DFT results

Compound; Symmetry; Theory; Remark; Formation energy per atom [eV atom⁻¹]
rhombohedral GeBiSbTe4; R3m; optB86b-vdW; doubtful: it includes the strain energy of another functional's geometry; -0.16
orthorhombic CoPd2Ni; Pmm2; MACE-MPA-0 (machine-learned potential); -; 0.04